According to vdW-DF-cx, BaGaTaO5 (C2/c) (remark: doubtful: it includes the strain energy of another functional's geometry) has a ΔHf of -2.84 eV per atom.
At the rVV10 level, Re3SnS6Se2 (P3m1) shows a ΔHf of -0.21 eV per atom.
According to GGA-PBEsol, K2PdSe2 (Immm, no. 71) (remark: doubtful) has an average electronic part of the relative permittivity of 6.679 and a directionally averaged long-wavelength refractive index of 2.584.
At the optB88-vdW level, CuAu2AsS4 (I-42m, no. 121) (on the lattice of CuAu2AsSe4) shows an average DOS within approximately ±0.2 eV of the Fermi level of 0.445 states/eV per atom.
According to MS0, TaRu5Al4 (P4/mmm, no. 123) has a ΔHf of -0.76 eV per atom.
At the r²SCAN+SOC level, W2N (Pnnm, no. 58) (on the lattice of Nb2N) shows an average DOS within approximately ±0.2 eV of the Fermi level of 0.535 states/eV per atom.
At the r2SCAN meta-GGA level, MgVCl6 (R-3) (remark: doubtful: the run may have ended in a false, metastable or unconverged electronic or spin state) shows a lowest zone-centre optic mode frequency (negative when imaginary) of -117.0 cm^-1.
According to PET-OMat-S (machine-learned potential), Li2MgCdN2 (R3m, no. 160) has a G_Hill of 52.75 GPa, a Hill-averaged Young's modulus of 133.1 GPa, an elastic constant C11 of 157.7 GPa, an elastic constant C12 of 42.59 GPa, an elastic constant C13 of 76.44 GPa and an elastic constant C33 of 133.3 GPa.
According to HSE12s, In2Te5 (I4/m, no. 87) (-1.5% biaxial strain in the (001) plane) (remark: without LO-TO splitting) has a top zone-centre optical mode of 197 cm^-1.
At the GGA-PBEsol level, Zn2In3GaO8 (R-3m, no. 166) shows a compression modulus of 155 GPa.
At the r2SCAN meta-GGA level, SrH2GeO2BrCl (Cm) shows a ΔHf of -1.65 eV per atom.
At the LDA (VWN) level, ZrVB4 (P6/mmm, no. 191) (1 + 1 superlattice) shows an average DOS within approximately ±0.4 eV of the Fermi level of 0.333 states/eV per atom.
At the r2SCAN meta-GGA level, CaY2Pt3 (P4/mmm, no. 123) shows a ρ0 × λ (∥ c) of 11.55 10⁻¹⁶ Ω m².
At the r²SCAN+D4 level, Ga4BAs5 (R3m, no. 160) (-0.5% uniaxial strain along [11-20]) shows a strain energy of 0.210 meV per atom and a uniaxial normal stress (compression negative) of -0.655 GPa.
At the OFR2 level, SrAg2Ga (R-3m, no. 166) (+1.6% uniaxial strain along [1-100], other dimensions held) shows a computed E_gap of 0.00 eV.
According to SevenNet-l3i5 (machine-learned potential), LaYSc2Sb2 (Imma, no. 74) has a volume of 27.4 A^3/atom.